First-principles data

We ran DFT (LDA) on the (100) surface of NaO2Cl (C2/c) (14.5 Å film) and found that its IP is 5.31 eV. When the (11-20) face of ordered Ga₀.₈Al₀.₂P₀.₆As₀.₄ (R3m, no. 160) (7.8 Å film) is calculated with HISS+SOC, the IP is 5.99 eV. When Zn replacing Cu in a sheet of CuC₄N₂H₄Cl₂ (1 in 4) is calculated with DFT (PBEsol), the IP is 5.40 eV. When the (100) face of KNOF₂ (Pnma, no. 62) (13.8 Å film) is calculated with DFT (r2SCAN), the IP is 7.16 eV. We ran TM on the (001) face of Cs₂Hg₃Ge₂S₈ (P-1, no. 2) (8.5 Å film) and found that its IP is 5.77 eV. We ran LAK on a 2D form of SiSSe (P2₁/c, no. 14) (1 layer) and found that its IP is 6.56 eV. We ran DFT (r2SCAN) on the (100) face of aluminium sulphide (C2/m, no. 12) (22.3 Å film) and found that its IP is 6.45 eV. We ran DFT (PBEsol) on the (100) face of ordered In₀.₄Ga₀.₆P₀.₈As₀.₂ (Imm2, no. 44) (8.0 Å film) and found that its IP is 5.12 eV. We ran DFT (r2SCAN) on a (110)-cut slab of barium vanadium trisulfide (about 11 Å thick, with O for the outermost S) (remark: doubtful) and found that its IP is 3.42 eV. We ran hybrid DFT (HSE06) on the (010) face of GaAl₂PSb₂ (Cm, no. 8) (8.4 Å film) and found that its IP is 5.44 eV. When a 2D form of LaBrI₂ is calculated with r2SCAN+rVV10, the IP is 6.56 eV. We ran HISS on the (11-20) face of zinc metasilicate ilmenite (7.1 Å film) and found that its IP is 8.79 eV.